{"formula": "perovskite SrTaO2N", "sg": "I4/mcm", "xc": "HSE06", "electron complexity factor (HSE06)": 2.4, "minimum eigenvalue of the electron effective mass tensor at the HSE06 level [m_0]": 0.23, "HSE06 conduction-band effective mass in the heavy-mass direction [m_0]": 0.76, "min[E_CB2(k) − E_CB1(k)] for k near the CBM (HSE06) [eV]": 0.02, "assured n-type complexity factor calculated with the HSE06 hybrid functional": 2.4, "assured electron DOS mass mde calculated with the HSE06 hybrid functional [m_0]": 0.78}
{"formula": "Mg2ZnO3", "sg": "Immm", "xc": "HSE06", "electron complexity factor (HSE06)": 1, "minimum eigenvalue of the electron effective mass tensor at the HSE06 level [m_0]": 0.33, "HSE06 conduction-band effective mass in the heavy-mass direction [m_0]": 0.33, "assured n-type complexity factor calculated with the HSE06 hybrid functional": 1, "assured electron DOS mass mde calculated with the HSE06 hybrid functional [m_0]": 0.32}
{"formula": "BeZnO2", "sg": "I-42d", "xc": "HSE06", "electron complexity factor (HSE06)": 1, "minimum eigenvalue of the electron effective mass tensor at the HSE06 level [m_0]": 0.39, "HSE06 conduction-band effective mass in the heavy-mass direction [m_0]": 0.42, "min[E_CB2(k) − E_CB1(k)] for k near the CBM (HSE06) [eV]": 2.78, "assured n-type complexity factor calculated with the HSE06 hybrid functional": 1, "assured electron DOS mass mde calculated with the HSE06 hybrid functional [m_0]": 0.39}
{"formula": "MoZnSr2O6", "sg": "I4/m", "xc": "HSE06", "electron complexity factor (HSE06)": 2.4, "minimum eigenvalue of the electron effective mass tensor at the HSE06 level [m_0]": 1.27, "HSE06 conduction-band effective mass in the heavy-mass direction [m_0]": 2.22, "min[E_CB2(k) − E_CB1(k)] for k near the CBM (HSE06) [eV]": 0.52, "assured n-type complexity factor calculated with the HSE06 hybrid functional": 2.4, "assured electron DOS mass mde calculated with the HSE06 hybrid functional [m_0]": 3.17}
{"formula": "clinopyroxene ZnCaGe2O6", "sg": "C2/c", "xc": "HSE06", "electron complexity factor (HSE06)": 1, "minimum eigenvalue of the electron effective mass tensor at the HSE06 level [m_0]": 0.36, "HSE06 conduction-band effective mass in the heavy-mass direction [m_0]": 0.39, "min[E_CB2(k) − E_CB1(k)] for k near the CBM (HSE06) [eV]": 2.39, "assured n-type complexity factor calculated with the HSE06 hybrid functional": 1, "assured electron DOS mass mde calculated with the HSE06 hybrid functional [m_0]": 0.36}
{"formula": "Ga4Ca3O9", "sg": "Cmm2", "xc": "HSE06", "electron complexity factor (HSE06)": 1, "minimum eigenvalue of the electron effective mass tensor at the HSE06 level [m_0]": 0.37, "HSE06 conduction-band effective mass in the heavy-mass direction [m_0]": 0.40, "min[E_CB2(k) − E_CB1(k)] for k near the CBM (HSE06) [eV]": 1.53, "assured n-type complexity factor calculated with the HSE06 hybrid functional": 1, "assured electron DOS mass mde calculated with the HSE06 hybrid functional [m_0]": 0.38}
{"formula": "orthorhombic MgSiN2", "sg": "Pna21", "xc": "HSE06", "electron complexity factor (HSE06)": 1, "minimum eigenvalue of the electron effective mass tensor at the HSE06 level [m_0]": 0.36, "HSE06 conduction-band effective mass in the heavy-mass direction [m_0]": 0.38, "min[E_CB2(k) − E_CB1(k)] for k near the CBM (HSE06) [eV]": 1.06, "assured n-type complexity factor calculated with the HSE06 hybrid functional": 1, "assured electron DOS mass mde calculated with the HSE06 hybrid functional [m_0]": 0.37}
{"formula": "Mg3HgO4", "sg": "Pmn21", "xc": "HSE06", "electron complexity factor (HSE06)": 1, "minimum eigenvalue of the electron effective mass tensor at the HSE06 level [m_0]": 0.33, "HSE06 conduction-band effective mass in the heavy-mass direction [m_0]": 0.38, "min[E_CB2(k) − E_CB1(k)] for k near the CBM (HSE06) [eV]": 2.37, "assured n-type complexity factor calculated with the HSE06 hybrid functional": 1, "assured electron DOS mass mde calculated with the HSE06 hybrid functional [m_0]": 0.34}
{"formula": "Al3Sr3Ge2SbO14", "sg": "P321", "xc": "HSE06", "electron complexity factor (HSE06)": 1, "minimum eigenvalue of the electron effective mass tensor at the HSE06 level [m_0]": 0.43, "HSE06 conduction-band effective mass in the heavy-mass direction [m_0]": 0.44, "min[E_CB2(k) − E_CB1(k)] for k near the CBM (HSE06) [eV]": 2.28, "assured n-type complexity factor calculated with the HSE06 hybrid functional": 1, "assured electron DOS mass mde calculated with the HSE06 hybrid functional [m_0]": 0.43}
{"formula": "Ga4In2O9", "sg": "P-3c1", "xc": "HSE06", "electron complexity factor (HSE06)": 1, "minimum eigenvalue of the electron effective mass tensor at the HSE06 level [m_0]": 0.24, "HSE06 conduction-band effective mass in the heavy-mass direction [m_0]": 0.24, "min[E_CB2(k) − E_CB1(k)] for k near the CBM (HSE06) [eV]": 1.43, "assured n-type complexity factor calculated with the HSE06 hybrid functional": 1, "assured electron DOS mass mde calculated with the HSE06 hybrid functional [m_0]": 0.24}
{"formula": "Ho2BaO4", "sg": "Pnma", "xc": "HSE06", "remark": "without spin-orbit coupling", "electron complexity factor (HSE06)": 1.2, "minimum eigenvalue of the electron effective mass tensor at the HSE06 level [m_0]": 0.36, "HSE06 conduction-band effective mass in the heavy-mass direction [m_0]": 1.06, "min[E_CB2(k) − E_CB1(k)] for k near the CBM (HSE06) [eV]": 0.47, "assured n-type complexity factor calculated with the HSE06 hybrid functional": 1.2, "assured electron DOS mass mde calculated with the HSE06 hybrid functional [m_0]": 0.67}
{"formula": "beta-HfMo2O8", "sg": "C2/c", "xc": "HSE06", "electron complexity factor (HSE06)": 1, "minimum eigenvalue of the electron effective mass tensor at the HSE06 level [m_0]": 1.06, "HSE06 conduction-band effective mass in the heavy-mass direction [m_0]": 2.14, "min[E_CB2(k) − E_CB1(k)] for k near the CBM (HSE06) [eV]": 0.28, "assured n-type complexity factor calculated with the HSE06 hybrid functional": 1, "assured electron DOS mass mde calculated with the HSE06 hybrid functional [m_0]": 1.59}
{"formula": "Sn2Sr3O7", "sg": "Cmcm", "xc": "HSE06", "electron complexity factor (HSE06)": 1, "minimum eigenvalue of the electron effective mass tensor at the HSE06 level [m_0]": 0.34, "HSE06 conduction-band effective mass in the heavy-mass direction [m_0]": 0.63, "min[E_CB2(k) − E_CB1(k)] for k near the CBM (HSE06) [eV]": 1.77, "assured n-type complexity factor calculated with the HSE06 hybrid functional": 1, "assured electron DOS mass mde calculated with the HSE06 hybrid functional [m_0]": 0.41}
{"formula": "InAsO3", "sg": "R3m", "xc": "HSE06", "electron complexity factor (HSE06)": 1, "minimum eigenvalue of the electron effective mass tensor at the HSE06 level [m_0]": 0.43, "HSE06 conduction-band effective mass in the heavy-mass direction [m_0]": 0.57, "min[E_CB2(k) − E_CB1(k)] for k near the CBM (HSE06) [eV]": 2.34, "assured n-type complexity factor calculated with the HSE06 hybrid functional": 1, "assured electron DOS mass mde calculated with the HSE06 hybrid functional [m_0]": 0.47}
{"formula": "UMgBa2O6", "sg": "Fm-3m", "xc": "HSE06", "electron complexity factor (HSE06)": 0.0, "min[E_CB2(k) − E_CB1(k)] for k near the CBM (HSE06) [eV]": 0.68, "assured n-type complexity factor calculated with the HSE06 hybrid functional": 0.0, "assured electron DOS mass mde calculated with the HSE06 hybrid functional [m_0]": 23.10, "HSE06 minimum same-k energy spacing from the lowest conduction band to the next near the conduction band minimum (up to 5 eV) [eV]": 0.68}
{"formula": "Ba3Ti2O7", "sg": "I4/mmm", "xc": "HSE06", "electron complexity factor (HSE06)": 3.3, "minimum eigenvalue of the electron effective mass tensor at the HSE06 level [m_0]": 0.44, "min[E_CB2(k) − E_CB1(k)] for k near the CBM (HSE06) [eV]": 0.06, "assured n-type complexity factor calculated with the HSE06 hybrid functional": 3.3, "assured electron DOS mass mde calculated with the HSE06 hybrid functional [m_0]": 1.47, "HSE06 minimum same-k energy spacing from the lowest conduction band to the next near the conduction band minimum (up to 5 eV) [eV]": 0.06}
{"formula": "NbScDy2O7", "sg": "Imma", "xc": "HSE06", "remark": "without spin-orbit coupling", "electron complexity factor (HSE06)": 0.9, "minimum eigenvalue of the electron effective mass tensor at the HSE06 level [m_0]": 0.94, "HSE06 conduction-band effective mass in the heavy-mass direction [m_0]": 1.11, "min[E_CB2(k) − E_CB1(k)] for k near the CBM (HSE06) [eV]": 0.10, "assured n-type complexity factor calculated with the HSE06 hybrid functional": 0.9, "assured electron DOS mass mde calculated with the HSE06 hybrid functional [m_0]": 0.96}
{"formula": "cristobalite-type BPO4", "xc": "HSE06", "electron complexity factor (HSE06)": 1, "minimum eigenvalue of the electron effective mass tensor at the HSE06 level [m_0]": 0.56, "HSE06 conduction-band effective mass in the heavy-mass direction [m_0]": 0.57, "min[E_CB2(k) − E_CB1(k)] for k near the CBM (HSE06) [eV]": 1.07, "assured n-type complexity factor calculated with the HSE06 hybrid functional": 1, "assured electron DOS mass mde calculated with the HSE06 hybrid functional [m_0]": 0.56}
{"formula": "MoIn2O6", "sg": "P42/mnm", "xc": "HSE06", "electron complexity factor (HSE06)": 1.1, "minimum eigenvalue of the electron effective mass tensor at the HSE06 level [m_0]": 0.40, "HSE06 conduction-band effective mass in the heavy-mass direction [m_0]": 1.03, "min[E_CB2(k) − E_CB1(k)] for k near the CBM (HSE06) [eV]": 1.26, "assured n-type complexity factor calculated with the HSE06 hybrid functional": 1.1, "assured electron DOS mass mde calculated with the HSE06 hybrid functional [m_0]": 0.71}
{"formula": "MoMg3O6", "sg": "R3", "xc": "HSE06", "electron complexity factor (HSE06)": 3.1, "minimum eigenvalue of the electron effective mass tensor at the HSE06 level [m_0]": 2.22, "HSE06 conduction-band effective mass in the heavy-mass direction [m_0]": 7.73, "min[E_CB2(k) − E_CB1(k)] for k near the CBM (HSE06) [eV]": 0.19, "assured n-type complexity factor calculated with the HSE06 hybrid functional": 3.1, "assured electron DOS mass mde calculated with the HSE06 hybrid functional [m_0]": 6.22}
{"formula": "Ba3Hf2O7", "sg": "I4/mmm", "xc": "HSE06", "electron complexity factor (HSE06)": 2, "minimum eigenvalue of the electron effective mass tensor at the HSE06 level [m_0]": 0.47, "HSE06 conduction-band effective mass in the heavy-mass direction [m_0]": 5.44, "min[E_CB2(k) − E_CB1(k)] for k near the CBM (HSE06) [eV]": 0.03, "assured n-type complexity factor calculated with the HSE06 hybrid functional": 2, "assured electron DOS mass mde calculated with the HSE06 hybrid functional [m_0]": 1.06}
{"formula": "ilmenite-type SnZnO3", "xc": "HSE06", "electron complexity factor (HSE06)": 1, "minimum eigenvalue of the electron effective mass tensor at the HSE06 level [m_0]": 0.24, "HSE06 conduction-band effective mass in the heavy-mass direction [m_0]": 0.26, "assured n-type complexity factor calculated with the HSE06 hybrid functional": 1, "assured electron DOS mass mde calculated with the HSE06 hybrid functional [m_0]": 0.24, "HSE06 minimum same-k energy spacing from the lowest conduction band to the next near the conduction band minimum (up to 5 eV) [eV]": 4.15}
{"formula": "Ga2GeO5", "sg": "Pnnm", "xc": "HSE06", "electron complexity factor (HSE06)": 1, "minimum eigenvalue of the electron effective mass tensor at the HSE06 level [m_0]": 0.31, "HSE06 conduction-band effective mass in the heavy-mass direction [m_0]": 0.34, "min[E_CB2(k) − E_CB1(k)] for k near the CBM (HSE06) [eV]": 2.75, "assured n-type complexity factor calculated with the HSE06 hybrid functional": 1, "assured electron DOS mass mde calculated with the HSE06 hybrid functional [m_0]": 0.32}
{"formula": "SrTeO3", "sg": "P21/m", "xc": "HSE06", "electron complexity factor (HSE06)": 2.7, "minimum eigenvalue of the electron effective mass tensor at the HSE06 level [m_0]": 1.16, "HSE06 conduction-band effective mass in the heavy-mass direction [m_0]": 7.77, "min[E_CB2(k) − E_CB1(k)] for k near the CBM (HSE06) [eV]": 1.56, "assured n-type complexity factor calculated with the HSE06 hybrid functional": 2.5, "assured electron DOS mass mde calculated with the HSE06 hybrid functional [m_0]": 2.68}